Task: estimate the MACE-MPA-0 (machine-learned potential) result for tetragonal GaN3Sc2 [I4/mmm].
Answer: atomic volume 11 A^3/atom

Q: What does MACE-MPA-0 (machine-learned potential) give for GaScIn2N4 [I-4m2]?
A: The atomic volume is 12 A^3/atom.